Calculated properties

According to DFT-r2SCAN, HgZn4Te5 (space group I-4m2) has a volume of 29.9 Å^3/atom.
According to DFT-r2SCAN, Pt4Zn3Ga(100) surface (space group I4/mmm) (thickness t = 4.0 Å) has a theoretical VBM–CBM gap of 0.00 eV.
At the HISS level, a (11-20) surface slab of KZnP (film thickness ~10 Å, plane indexed on the ordered lattice) shows an IP of 4.22 eV.
According to TASK, In5AlSb6 (space group P-4m2) has a theoretical width of the largest electronic gap close to EF of 0.688 eV and a theoretical electronic gap between occupied and empty levels of 0.688 eV.
According to DFT-HSE06, Li2TaO3(010) surface (space group C2/m) (thickness t = 13.2 Å) has a surface energy per unit area of 1.81 J/m^2.
At the DFT-r2SCAN level, an Al-for-In substitution (Al_In) in TiAuIn2 (space group P4/mmm) (site fraction 1/16) shows a unit cell dimension a of 4.308 Å, a c lattice constant of 4.082 Å, a mean dopant–neighbour distance over the 12 closest atoms of 2.931 Å and a change in average atomic volume of -1.002 %.
At the DFT-r2SCAN level, a neutral Ag vacancy in TiCoAgAl (space group P4mm) (32-atom cell, from the pure elements) (remark: doubtful: the cells may be in different spin or electronic states, so their differences needn't come from the stated change) shows a formation enthalpy of 0.05 eV.
At the r2SCAN+D4 level, a neutral vacant N site (Va_N) (site 1 of 7) in Ga3Al5N7As (space group Cm) (32-atom supercell, elemental reference states) shows a formation enthalpy of 5.68 eV.
According to DFT-PBEsol, a Cu-for-Fe substitution (Cu_Fe) in FeCo4Ga3 (space group P4/mmm) (site fraction 1/4) (remark: doubtful) has a cell spin magnetic moment of 15.26 Bohr magnetons.
At the r2SCAN+rVV10 level, the (010) surface of In3Al2N2P3 (space group Imm2) (3.8 Å film) shows a theoretical Eg^dir of 0.747 eV.
At the DFT-HSE06 level, a (010) surface slab of NiAgSe3 (film thickness ~12 Å, plane indexed on the ordered lattice) shows a theoretical VBM–CBM gap of 0.00 eV.
According to vdW-DF3-opt1, La10ZnAgPb6 (space group P-31m) has a ΔHf of -0.57 eV per atom.
According to r2SCAN+SOC, In12Ga2SnP13 (space group R3) has a theoretical width of the largest electronic gap close to EF of 0.768 eV and a theoretical electronic gap between occupied and empty levels of 0.000 eV.
According to DFT-PBEsol, KRhSe2 (space group C2/m) has an elastic tensor component C44 of 27.17 GPa, a VRH Poisson's ratio of 0.276, a longitudinal wave velocity of the polycrystalline aggregate of 4.253 km/s, an isotropic aggregate VS of 2.366 km/s and a θD^el of 277.6 K.
According to DFT-r2SCAN, Cs3CoH6(110) surface (space group Fm-3m) (thickness t = 9.3 Å) has an IP of 2.51 eV.
At the DFT-HSE06 level, a neutral vacant Sc site (Va_Sc) in SrSc2In3 (space group P4/mmm) (24 atoms per supercell) shows a density of states within about 0.4 eV of the Fermi energy of 0.488 states/eV per atom.